La5Ir2O12 (space group C2/m)
functional: DFT-r2SCAN
elastic constant C46: 3.8 GPa

Y2ZnCrO6 (space group P-1, triclinic)
functional: r²SCAN+U
elastic constant C24: -3.9 GPa
elastic constant C25: -23.7 GPa
elastic constant C26: -25.6 GPa
elastic constant C34: -20.7 GPa
elastic constant C35: -38.7 GPa
elastic constant C36: 2.0 GPa

C6H20CuNiO16 (space group P-1, triclinic)
functional: r²SCAN+U+rVV10
elastic constant C11: 61.4 GPa
elastic constant C12: 23.0 GPa
elastic constant C13: 14.8 GPa
elastic constant C22: 51.0 GPa
elastic constant C23: 26.9 GPa
elastic constant C33: 57.5 GPa

Ca4Pd3Au (space group Pmm2, orthorhombic)
functional: DFT-r2SCAN
elastic constant C11: 67.5 GPa
elastic constant C12: 44.1 GPa
elastic constant C13: 33.1 GPa
elastic constant C22: 82.1 GPa
elastic constant C23: 48.7 GPa
elastic constant C33: 89.2 GPa

Cu6Zn2Ga (space group C2/m, monoclinic)
functional: DFT-r2SCAN
elastic constant C44: 69.5 GPa
elastic constant C55: 35.3 GPa
elastic constant C66: 78.7 GPa
elastic constant C15: 41.2 GPa
elastic constant C25: -5.7 GPa
elastic constant C35: -31.9 GPa

La3SnO6 (space group R-3, rhombohedral)
functional: DFT-r2SCAN
elastic constant C11: 172 GPa
elastic constant C12: 79.2 GPa
elastic constant C13: 97.7 GPa
elastic constant C33: 152 GPa
elastic constant C44: 37.8 GPa
elastic constant C14: -4.9 GPa

Zr2Se3 (space group C2/c)
functional: DFT-r2SCAN
elastic constant C46: 26.1 GPa

C6H10NNaO9S (space group P-1, triclinic)
functional: r²SCAN+rVV10
elastic constant C45: -4.3 GPa
elastic constant C46: -1.3 GPa
elastic constant C56: 0.3 GPa

CaPtSn2 (space group Cmcm, orthorhombic)
functional: DFT-r2SCAN
elastic constant C11: 142 GPa
elastic constant C12: 42.2 GPa
elastic constant C13: 82.3 GPa
elastic constant C22: 94.3 GPa
elastic constant C23: 45.0 GPa
elastic constant C33: 101 GPa

SnGeTe2 (space group Pnma, orthorhombic)
functional: r²SCAN+rVV10
remark: elastically unstable
elastic constant C11: 60.7 GPa
elastic constant C12: 11.0 GPa
elastic constant C13: 1.0 GPa
elastic constant C22: 50.7 GPa
elastic constant C23: 21.8 GPa
elastic constant C33: 25.9 GPa

Ca2Ag3AuGa4 (space group P-4m2, tetragonal)
functional: DFT-r2SCAN
elastic constant C11: 87.9 GPa
elastic constant C12: 50.0 GPa
elastic constant C13: 67.2 GPa
elastic constant C33: 104 GPa
elastic constant C44: 23.0 GPa
elastic constant C66: 22.3 GPa

LiCo2O4 (space group C2/c, monoclinic)
functional: r²SCAN+U
elastic constant C46: 3.0 GPa